{"formula": "vacant Si site near the interface of SiO₂ on 4H-SiC(1-100)", "case": "interface 1, 3.7 Å deep in SiC (4H polytype), site with C coordination number 4", "xc": "hybrid DFT (HSE06)", "remark": "one site in one model; one charge is only metastable; this method missed its lab check", "vertical level above valence band of 4H-SiC (charge -3 to -4) [eV]": 3.71, "relaxation energy after the vertical transition (charge -3 to -4) [eV]": 0.40, "vertical level above valence band of 4H-SiC (charge -4 to -3) [eV]": 2.95, "relaxation energy after the vertical transition (charge -4 to -3) [eV]": 0.35, "mass-weighted displacement ΔQ between the charge states (-3/-4) [amu^½ Å]": 0.8}